First-principles data

r²SCAN+rVV10 gives Ru(EtCp)2 adsorbed on a free monolayer of MoS2, with one top S in 16 missing (associative (non-dissociative) adsorption at 0.72 nm⁻²) (remark: the gap nearly closes, so it's sensitive to the cell and method) a shortest nonbonded distance from H of the adsorbed species to S of the substrate surface of 2.85 Å.